First-principles data

Crystal; Space group; Case; Method; Remark; Solution energy at the highest saddle (against bulk Re) [eV]
TaN; P-62m; migration of the rhenium interstitial; optB86b-vdW on r²SCAN geometries; "not checked against measurements; may not be converged with the cell's size"; 11.40